compound, space group, system, method, remark, mean electron effective mass [m_e], measured
Zn2SSe, "Cm, #8", ε_biax = +0.5% in the (100) plane, DFT-r2SCAN, -, 0.16, -
InGaAl3N5, R3m, -2% biaxial strain in the (0001) plane, DFT-PBE, -, 0.24, -
Janus SnSSe, P3m1, +1% biaxial strain in the (0001) plane, DFT (LDA), -, 0.29, -
aluminum nitride (AlN), -, -, DFT (LDA), -, 0.32, -
NaLiTa2O6, "R3, #146", uniaxially strained by -3% along [1-100], DFT-PBEsol, -, 0.85, -
SrZn2N2, "P-3m1, #164", -, DFT-r2SCAN, -, 0.13, -
LuScTa2O8, "P2, #3", "-2.25% biaxial strain in (001), no Poisson relaxation", DFT-PBE, -, 1.43, -
diopside (calcium magnesium metasilicate), "C2/c, #15", ε_biax = -1% in the (001) plane, DFT-r2SCAN, -, 0.45, -
WMoS2Se2, "P-6m2, #187", uniaxially strained by +1% along [1-100], DFT-PBE, -, 0.63, -
NaCu3O2, "R-3m, #166", -, DFT-PBEsol, doubtful, 3.09, -
Sr2TiSnO6, P4/mmm, on the lattice of Ba2TiSnO6, DFT (LDA), -, 0.40, -
VReSe4, -, sheet, DFT-PBEsol, -, 0.58, -
Cd3Be3S5Se, "P3m1, #156", -, DFT (LDA), -, 0.21, -
WMo3Te8, Pmm2, -, rev-vdW-DF2, doubtful, 0.48, -
InAl4N5, "R-3m, #166", -, AM05, -, 0.49, -
Pb3Ti2SnO9, Cm, -, SCAN, doubtful, 1.50, -
Pb2BiNbO6, "Pmm2, #25", -, mBJ, -, 1.77, -
Sn4Se5S3, "Cm, #8", "+2% biaxial strain in (010), no Poisson relaxation", DFT-PBEsol, doubtful: the gap is so narrow that the bands may be inverted, 0.31, -
Li2Sr2PAs, "Pmm2, #25", -, DFT-PBE, doubtful, 0.86, -
LuSiGeNbO8, "I-4m2, #119", -, DFT-PBEsol, -, 2.26, -
Cd4ZnTe5, "R3m, #160", -, mBJ, -, 0.15, -
beta-silicon nitride, "P63/m, #176", -, PBE+D3(BJ), -, 0.50, "Si3N4 (amorphous): electron mass = 0.5 m_e (film, approximate value)"
columbite titanium dioxide, -, -, GLLB-SC, -, 2.10, "TiO2 (anatase, I41/amd): electron mass = 1 m_e (approximate)"
Pb2ZrHfO6, "P4/mmm, #123", -, DFT-PBEsol, doubtful, 0.26, -
Hf3ZrO8, "P-43m, #215", -, DFT-r2SCAN, -, 1.04, -
B2 sodium iodide, -, -, DFT-PBEsol, -, 0.24, -
Pb2ZrTiO6, P4/mmm, -, PBE+U, doubtful, 0.87, -
CaCdZn2O4, Amm2, +1.5% biaxial strain in the (010) plane, DFT-r2SCAN, -, 0.24, -
LaScAl2O6, P-3m1, -, DFT-PBE, -, 0.41, -
Ca2SrP2O8, "R-3m, #166", uniaxially strained by +2.4% along [0001], PBEsol+D3(BJ), -, 1.16, -
MgZn3O4, "Cm, #8", ε_biax = +3% in the (001) plane, DFT-PBEsol, -, 0.19, -
Mg2Zn3O5, "I-4m2, #119", -, DFT (LDA), -, 0.23, -